DFT results

K-Au-Sn compound K3AuSn4 (space group Pmmn), under 2 GPa pressure by r2SCAN => mean atomic volume 33 Å³/atom
HgCsN3O6 (space group R3), -1.5% biaxial strain parallel to (0001) by PET-OMat-S (machine-learned potential) => mean atomic volume 17 Å³/atom
Ta-Cr compound Ta5Cr (space group P-3m1) by r2SCAN => mean atomic volume 17 Å³/atom
ScAgSi (scandium silver silicide) (space group P-62m) by rev-vdW-DF2 => mean atomic volume 18 Å³/atom
KHgBr3 (space group Pm-3m) by PBEsol => mean atomic volume 33 Å³/atom
Ba2CuO3 (barium copper oxide) (space group Immm), +2.4% biaxial strain parallel to (001) by r2SCAN => mean atomic volume 18 Å³/atom
Ca-Ni-Ga compound Ca2Ni3Ga (space group R-3m) by r2SCAN+rVV10 => mean atomic volume 16 Å³/atom
Co5AlCu (space group I4mm), -0.8% biaxial strain in the (001) plane by HSE06 (remark: doubtful) => mean atomic volume 12 Å³/atom